First-principles data

MS-PBEl gives N replacing S (N_S) in Hf4SeS in P-6m2 (1 in 4) a density of states within about 0.4 eV of the Fermi level of 0.362 states/eV per atom.
r2SCAN meta-GGA predicts that CrCuAl2 in P4/mmm (remark: doubtful: it relaxed to a cell whose proportions differ from the given one's by over 8%) has a density of states within about 0.4 eV of the Fermi level of 0.462 states/eV per atom, a spin polarisation near the Fermi level of 15.66 % and a largest spin moment on one atom of 2.687 μB.
HSE03 gives Sn substituting for Ga in TiIr2Ga in P4/mmm (1 in 8) a density of states within about 0.4 eV of the Fermi level of 0.358 states/eV per atom.
DFT (PBEsol) predicts that Zr replacing Y (Zr_Y) (14-fold site) in Y6RuIn2 in P31m (1 in 18) has a density of states within about 0.4 eV of the Fermi level of 1.208 states/eV per atom.
r2SCAN-L predicts that ScPd4As2 in P42/mnm has a density of states within about 0.4 eV of the Fermi level of 0.590 states/eV per atom.
r2SCAN meta-GGA predicts that Pu2TaRh9 in P-3m1 has a density of states within about 0.4 eV of the Fermi level of 1.884 states/eV per atom.
MS-PBEl gives Pd8Zn2Se in P4/mmm a density of states within about 0.4 eV of the Fermi level of 0.662 states/eV per atom.
MS-PBEl gives Ag5Se in P-62m a density of states within about 0.4 eV of the Fermi level of 0.199 states/eV per atom.
r2SCAN meta-GGA predicts that a neutral missing La atom (v_La) (site 2 of 2) in La6CO5 in C2/m (36-atom cell) has a density of states within about 0.4 eV of the Fermi level of 0.332 states/eV per atom.
OFR2 predicts that neutral C at an interstitial site (C_i) in Sc3O in P63/mcm (24-atom cell) has a density of states within about 0.4 eV of the Fermi level of 1.012 states/eV per atom.
r2SCAN-L predicts that TiV3O8 in Immm has a density of states within about 0.4 eV of the Fermi level of 0.477 states/eV per atom, a spin polarisation near the Fermi level of 97.76 % and a largest spin moment on one atom of 1.045 μB.
r2SCAN meta-GGA gives Br replacing S (Br_S) (4-fold site) in Rh3S8 in R-3 (1 in 24) a density of states within about 0.4 eV of the Fermi level of 0.255 states/eV per atom.
r2SCAN meta-GGA gives Mg replacing Sc (Mg_Sc) (site 2 of 2) in Sc4ZrPd5 in P4/mmm (12.5% Mg) a density of states within about 0.4 eV of the Fermi level of 0.704 states/eV per atom.
r2SCAN meta-GGA predicts that Al replacing Si (Al_Si) (next to 4 Ni and 6 V) in VNiSi in P3m1 (1 in 12) has a density of states within about 0.4 eV of the Fermi level of 0.557 states/eV per atom, a spin polarisation near the Fermi level of 0.63 %, a net spin moment of the cell of 7.685 μB and a largest spin moment on one atom of 1.068 μB.
r2SCAN meta-GGA gives Fe replacing Si (Fe_Si) in Co2HfSi2 in I4/mmm (1 in 10) a density of states within about 0.4 eV of the Fermi level of 0.537 states/eV per atom.
r2SCAN-L predicts that a neutral Pt-on-W antisite in W2Mo7Pt3 in Pm (24-atom cell) has a density of states within about 0.4 eV of the Fermi level of 0.784 states/eV per atom.